Calculations on Ni(PF3)4 adsorbed on α-cristobalite SiO2(101) with 4.9 × 10¹⁴ single silanols per cm² (molecular adsorption, coverage 0.61 nm⁻²) with r2SCAN+rVV10 (remark: this method missed its lab check) yield an electronic adsorption energy ΔE_ads, exothermic negative of -0.76 eV.